Simulation summary

reaction of 5 MoI$_{4}$ with 16 SiH$_{2}$I$_{2}$, both gaseous, to give solid Mo$_{5}$Si$_{3}$ plus 13 SiI$_{4}$ and 16 H$_{2}$ in the gas phase by ωB97M-V with measured sublimation enthalpies and rev-vdW-DF2's formation energy of the solid (remark: this method missed its lab check) → ΔH$_{rxn}$(298 K) -17.27 eV
one Nb atom on free-standing monolayer 1H-MoTe2 with one Mo vacancy by rev-vdW-DF2 on r2SCAN+rVV10 geometries (remark: not checked against measurements; a trap on the path costs more to leave; leaving the opening costs more) → through-sheet diffusion barrier from where the atom lands 0.35 eV
amorphous indium gallium oxide with an atomic In:Ga ratio of 1:5, O atom (bonded to 3 Ga; 3.98 Å from the defect) at interstitial H (charge +1; as a hydroxyl; nearest metals Ga at 2.4 Å, Ga at 2.5 Å, In at 2.5 Å, Ga at 2.7 Å and Ga at 3.3 Å) by LAK on r2SCAN geometries (remark: such values missed their lab check; a learned potential made the glass) → ¹⁷O quadrupolar coupling constant C_Q 4.35 MHz
SiF$_{4}$/monoclinic HfO$_{2}$(001) adsorption system, bare surface, not dissociated, surface concentration 0.95E14 cm-2 by HSE06-D3//r2SCAN+rVV10 (remark: not checked against measurements; the surface is metastable, as it has a lower form; at best metastable, as a reacted form is lower in r2SCAN+rVV10; a bond of the surface opens) → adsorbate binding energy E$_{b}$ (more negative = stronger binding) -2.51 eV
Mo(CH$_{2}$CHCH$_{2}$)(CO)$_{2}$(ads) → Mo(CH$_{2}$CHCH$_{2}$)(CO)(ads) + CO(ads) on Mo(111) by harmonic transition-state theory on rev-vdW-DF2 (remark: this method missed its lab check on barriers; a lower minimum than the products' lies just after the saddle) → lg(k$_{rev}$/s⁻¹) at 300 °C, site-normalised, unit coverages 11.8
rearranged form of fluorinated α-Al2O3(1-102), with terminal F and bridging F, after replacing 4.9 O per nm² by 2 F each, reaction O(surface) + 2 HF(g) → 2 F(surface) + H2O(g), surface unit cell of 1.22 nm² by RPA@PBEsol//r2SCAN+rVV10 (remark: not checked against measurements; a rebuilt layer, which a real surface needn't reach) → avg. reaction energy, zero to current coverage -1.53 eV
the reaction Ni(tmeda)Cl2* → Ni(CH3N(CH2)CH2CH2N(CH3)CH3)Cl2* + H* on Al/Ni-terminated NiAl(110) precovered with 5.5 C2H5 per nm², 1.64 nm² cell, tmeda: tetramethylethylenediamine by harmonic transition-state theory on rev-vdW-DF2 (remark: this method missed its lab check on clean surfaces' barriers; the layer has a lower arrangement that the search missed; the search may have missed a lower arrangement of the layer; the barrier may be too low, as DFT didn't follow the whole path; may be too fast, as any rise to the separated fragments isn't counted) → lg(k$_{fwd}$/s⁻¹) at 200 °C -3.7, lg(k$_{fwd}$/s⁻¹) at 300 °C -0.7, lg(k$_{fwd}$/s⁻¹) at 400 °C 1.4, log10 of the reactive sticking probability at 300 °C, assuming no blocking by the layer -9.9
HfZrO4 (Pc), Al on Zr's site next to Ga on Hf's site, polar orthorhombic phase, Hf and Zr in alternate (001) planes, charge -1, spin 1/2, about C1 symmetry, nucleus: Ga with 5 O at 1.92 to 2.12 Å, part of the defect, 2.31 Å from the atom with the most spin by DD-PBE0 on HSE06 geometries (remark: this charge is never the stable one; the isotropic part lacks core polarization) → isotropic hyperfine parameter a(⁶⁹Ga) -22.5 MHz, ⁶⁹Ga anisotropic hyperfine parameter b (A∥ = a + 2b) -0.25 MHz
aqueous cleavage of the Si-N bond of Si(SiH3)2(NH2)-NHSiH3 (a cluster model of silicon-rich nitride) by water, neat H₂O, associative path, 3 added explicit H₂O by PBE0-D3(BJ)/SMD//B3LYP-D4 (remark: this method missed its lab check; ωB97M-V's Si-N barriers are far below those from measured etch rates) → largest free energy barrier at 25 °C measured from the reactants or any preceding minimum 70.7 kJ mol⁻¹, log10 of the Eyring rate constant per bond (s⁻¹) in pure water at 25 °C 0.4
gas-phase ligand exchange Ni(CH2CHCH2)Cp + SiH2I2 → NiCpI + SiH2ICH2CHCH2 by PBE0-D3(BJ)//ωB97X-D3(BJ) (remark: not checked against measurements; part of the path wasn't followed, so the barrier may be higher) → relative enthalpy ΔH of the singlet TS in step 1 of 2 at 298 K (separated reactants as zero) 76.1 kJ mol⁻¹
α-cristobalite SiO2(101) with 4.9 single silanols per nm², reaction O-AlMe(OiPr)* + H2 → O-AlH(OiPr)* + CH4 (co-reactant's ligand exchange; following O-H* + AlMe2(OiPr) → O-AlMe(OiPr)* + CH4; the grafted Al is bonded to one O and one OH of the surface), 1.63 nm² cell by r2SCAN+rVV10 (remark: not checked against measurements) → binding energy of the reactant to the surface (negative if bound) -0.07 eV, final-state energy with the by-product desorbed, referenced to the isolated reactants -0.17 eV, relative energy of the adsorbed product state before desorption (separated reactants = 0) -0.36 eV, energy cost of releasing the product molecule from the surface into the gas phase 0.19 eV
an O vacancy near the interface of HfO2 on Si(001), 1.1 Å into the amorphous HfO2 from interface 1, the upper (001) face of Si against HfO2, total charge +2, reaction: H in the O vacancy + H on a nearby anion → the vacancy + H2 by HISS + transition-state theory with a kT/h prefactor (remark: one path at one site in one model; not checked against measurements) → log10 of the ZPE-corrected forward rate constant in s⁻¹ at 125 °C -25.1, log10 of the ZPE-corrected forward rate constant in s⁻¹ at 400 °C -9.3
amorphous indium gallium zinc oxide with an atomic ratio of In:Ga:Zn = 3:1:1, O atom (bonded to 4 In; 3.08 Å from the defect) at interstitial H (charge +1; as a hydroxyl; nearest metals In at 2.6 Å, Ga at 2.7 Å, In at 2.7 Å, In at 2.8 Å and In at 2.8 Å) by LAK on r2SCAN geometries (remark: such values missed their lab check; a learned potential made the glass; the sign means little, as η is near 1) → ¹⁷O quadrupolar coupling constant C_Q -1.23 MHz
4H-silicon carbide (P6$_{3}$mc, no. 186), (B$_{\mathrm{C}}$–S$_{\mathrm{C}}$) defect complex, 4H polytype, charge 0, spin 1/2, on the hexagonal site of C and the quasi-cubic site of C, about C1 symmetry, nucleus: Si with 3 C at 1.84 Å and 1 S at 2.28 Å, with the most spin by HSE (remark: probably depends on the cell's size) → atomic spin population (Voronoi partitioning) 0.220 electrons, net s-electron spin within the atom's projector augmented-wave sphere 0.007 electrons, l = 1 component of the spin population in the atom's PAW sphere 0.079 electrons, d contribution to the site's PAW-sphere spin magnetisation 0.017 electrons
non-centrosymmetric orthorhombic HfO$_{2}$ (Pca2_1) with a cation-site La fraction of 12.5%, a compensating O-site vacancy fraction of 3.12% and the dopants filling neighbouring cation sheets one at a time perpendicular to the a direction, zero stress, Hf$_{28}$La$_{4}$O$_{62}$ supercell, single domain, axis 1 ∥ long axis, axis 3 ∥ P (fluorite reference) by DFT-LDA (remark: not checked against measurements) → stiffness matrix element C11 360 GPa, stiffness matrix element C22 381 GPa, stiffness matrix element C33 372 GPa, stiffness matrix element C23 138 GPa, stiffness matrix element C13 125 GPa, stiffness matrix element C12 153 GPa
amorphous phase of SnO$_{2}$, reaction Sn-O + H2O → Sn-OH + H-O of one molecule with one Sn-O bond, attack on Sn bonded to 5 O, cleaving one 1.97 Å bond to O that bridges 2 Sn at 142°, site chosen for low product energy by r2SCAN+rVV10 (remark: not checked against measurements; a learned potential made the glass; other bonds change too; the search is unsure in glasses with a metal) → reactant complex energy with respect to the isolated molecule and the empty glass -0.81 eV
O interstitial near the Al$_{2}$O$_{3}$–Ge(001) interface, 0.1 Å into the amorphous Al2O3 from interface 2, the lower (001) face of Ge against Al2O3, bonded to 1 Al + 2 Ge at charge 0, bonded to 2 Ge at charge -2, Fermi level at the VBM of Ge, against O2 molecules by r²SCAN (remark: one site in one model; the defect moves or rebonds away from this site; not converged with the cell's size; not checked against measurements) → formation energy, charge state 0 -2.18 eV
substitutional Li on the W site in amorphous WSi$_{2}$, average over sites by PBEsol on r2SCAN geometries (remark: not checked against measurements; a learned potential made the glass) → substitutional energy with respect to bulk lithium and bulk tungsten 0.75 eV
hexagonal MoC (molybdenum monocarbide) (P$\bar{6}$m2, no. 187), vacancy-assisted Cr migration, on the Mo sublattice, in a pair with one Mo vacancy by r²SCAN (remark: this method missed its lab check) → activation energy for diffusion with a frozen-in vacancy concentration 2.88 eV
wurtzite zinc oxide (P6$_{3}$mc, no. 186), point defect Ag$_{\mathrm{Zn}}$, direction-averaged, defect charge -1, carrier-phonon scattering not included by HSE06 (partly with r2SCAN force constants) + T-matrix and Boltzmann transport (remark: the same calculation in r2SCAN missed its lab check on dopants that give free carriers; the defect's scattering is probably a little low) → threshold defect concentration (10% decrease in lattice thermal conductivity κ$_{lat}$, 300 K) 6.1e+18 cm⁻³, threshold defect concentration (50% decrease in lattice thermal conductivity κ$_{lat}$, 300 K) 1.4e+20 cm⁻³
substitutional Ga on the W site in amorphous W$_{4}$N, average over sites by r²SCAN (remark: not checked against measurements; a learned potential made the glass) → substitutional energy with respect to bulk gallium and bulk tungsten 0.03 eV
amorphous indium gallium oxide with an atomic In:Ga ratio of 1:2, O atom (neighbours Ga at 1.90 Å (which has 5 O), In at 2.04 Å (6 O), In at 2.07 Å (5 O); 3.62 Å from the defect) at an O vacancy (charge 0; the missing O was bonded to 1 In and 2 Ga; nearest metals Ga at 1.4 Å, Ga at 2.0 Å, In at 2.1 Å, Ga at 3.4 Å and Ga at 3.4 Å) by r2SCAN with a full core hole (remark: such values missed their lab check; a learned potential made the glass) → O K-edge NEXAFS onset shift referenced to the same atom without the defect -0.24 eV, O K-edge XAS centroid shift vs. the same atom in the defect-free structure 0.45 eV
CdI2-type hafnium disulfide, point defect Gd$_{\mathrm{Hf}}$ by r2SCAN+rVV10 → Q$_{Bader}$(Gd), q = -1 1.87 e
parallel GaSe homobilayer undergoing a sliding-induced stacking transition from AbbA BccB to AbbA CaaC, at 4 GPa vertical pressure, sites listed from the bottom up, capitals for anions by r2SCAN+rVV10 (remark: this method missed its lab check) → width of a shear domain wall in the Frenkel–Kontorova model 2.47 nm